trigonal VCo₂ [#164] was studied in PBEsol, where its theoretical density equals 8.543 g/cc, its mean nearest-neighbour distance equals 2.464 Å, its a-axis lattice constant equals 2.496 Å, its c-axis length equals 6.084 Å and its Co-site bond length averaged over the 12 nearest neighbours equals 2.487 Å.

AlTaO4 [Pbcn] was studied in HSE06@PBE, where its calculated minimum direct energy gap equals 5.235 eV.

Within PBEsol, orthorhombic ZnGeCS [#25] is found to have a V/N of 15.5 Å3/atom.

tetragonal Nb₅Ge₃ (+2% equibiaxial strain in (001), other strain components zero) was studied in r2SCAN, where its calculated electronic band gap equals 0.00 eV. Experimentally, unstrained Nb5Ge3 (I4/mcm) has a band gap of 0 eV (a metal, no gap).

Within SCAN, TaNSe [C2/m] is found to have a conduction-band effective mass of 0.78 m₀.

cubic Cs₂VPbI₆ [#225] was studied in PBEsol, where its Voigt–Reuss–Hill shear modulus equals 10.02 GPa, its modulus of elasticity (Hill average) equals 26.07 GPa, its C11 equals 47.53 GPa, its C12 equals 8.96 GPa, its C44 equals 6.26 GPa and its maximum local spin moment equals 2.566 Bohr magnetons.

Within rSCAN, hexagonal WMoN₂ [#194] (+1.6% equibiaxial strain in (0001), other strain components zero) is found to have a mean density of states in a window of roughly ±0.2 eV centred on EF of 0.355 states/eV per atom.

Within PBEsol, rhombohedral NaAuC₂N₂ [#148] (under 5 GPa pressure) is found to have a conduction-band effective mass of 0.04 m₀.

Within LDA, trigonal Ga₄TeSe₃ [#156] (strained +1.5% in shear between [11̄00] and [0001]) is found to have a calculated electronic band gap of 0.25 eV.

Within LDA, iridium (Ir) is found to have a mean density of states in a window of roughly ±0.2 eV centred on EF of 0.945 states/eV per atom and a mean Fermi speed of 7.738 10⁵ m/s.

orthorhombic TiTaSi₂ [#25] was studied in PBE, where its a-axis lattice constant equals 3.541 Å, its unit-cell parameter b equals 3.793 Å, its c-axis length equals 4.561 Å, its theoretical density equals 7.724 g/cc and its mean nearest-neighbour distance equals 2.605 Å.

Within PBEsol, monoclinic Pt₅AgCu₃Al₃ [#10] (-3% equibiaxial strain in (100), other strain components zero) is found to have a mean density of states in a window of roughly ±0.4 eV centred on EF of 0.206 states/eV per atom, a strain energy of 39.89 meV atom⁻¹ and a mean in-plane stress σ∥ (positive = tensile) of -16.48 GPa.

Within LDA, rhombohedral Sc₂InAlO₆ [#146] (under biaxial strain of +2% in the (0001) plane) is found to have a conduction-band effective mass of 0.44 m₀.

Within SevenNet-l3i5 (machine-learned potential), tetragonal Ba₃VO₅ [#140] is found to have a V/N of 18.3 Å3/atom.

hexagonal WMo₃C₄ [#194] (under biaxial strain of +1.2% in the (0001) plane) was studied in PBEsol, where its V/N equals 10.5 Å3/atom.

Within SevenNet-0 (machine-learned potential), hexagonal Zr₄ZnGeC₂ [#187] is found to have a Voigt–Reuss–Hill shear modulus of 42.84 GPa, a modulus of elasticity (Hill average) of 114.5 GPa, a C11 of 179.2 GPa, a C12 of 86.07 GPa, a C13 of 93.96 GPa and a C33 of 148.7 GPa.